First-principles data

Within r²SCAN+rVV10, orthorhombic K3H2F (space group Immm, #71) is found to have a hole eff. mass (directional harmonic avg.) of 1.723 m_e.
The (110) surface of RuRhZnSn (space group F-43m) (8.7 Å film) was studied in PBEsol (remark: doubtful), where its DOS near EF (about ±0.2 eV) equals 0.672 states/eV per atom.
Mg3Se2S (space group Pm) was studied in PET-OMAD-S+D3(BJ) (machine-learned potential), where its compression modulus equals 51 GPa.
Within LDA, the tetragonal magnesium germanium nitride (110) surface (space group I-42d, #122) (10.0 Å thick layer) is found to have a surface formation energy of 2.13 J/m2.
Within HSE06, the monoclinic Ta4Nb2C5 (110) surface (space group C2/m, #12) (4.5 Å thick layer) is found to have a DOS near EF (about ±0.2 eV) of 0.445 states/eV per atom.
Within PBEsol, the orthorhombic Mg2Ag3In (010) surface (space group Cmmm, #65) (6.9 Å thick layer) is found to have a work function of 4.27 eV.
Within PBEsol, LiBaBiCl6 (space group P312) is found to have a c44 of 12.82 GPa, a polycrystalline Poisson's ratio ν (Hill average) of 0.344, a longitudinal sound speed in the polycrystalline material of 3.149 km/s, a polycrystalline shear wave velocity of 1.535 km/s and a θD from the mean sound velocity of 166.9 K.
Cl substituting for F in RbBaRhF6 (space group F-43m) (16.7% Cl) was studied in PBEsol, where its calculated widest gap in the density of states around EF equals 1.788 eV and its calculated occupied-unoccupied gap equals 1.788 eV.
α-diplatinum silicide was studied in v2-sregTM, where its DOS near EF (about ±0.4 eV) equals 0.266 states/eV per atom.
the tetragonal Sc2Pt2In (101) surface (space group P4/mbm, #127) (12.1 Å thick layer) was studied in PBEsol, where its surface formation energy equals 1.53 J/m2.
TiCoPtAl (space group R3m) was studied in SOGGA11, where its maximum local spin moment equals 1.253 μ_B.
Be substituting for Si (site 4 of 8) in 24R-SiC (space group R3m) (12.5% Be) was studied in HSE06, where its calculated occupied-unoccupied gap equals 0.000 eV.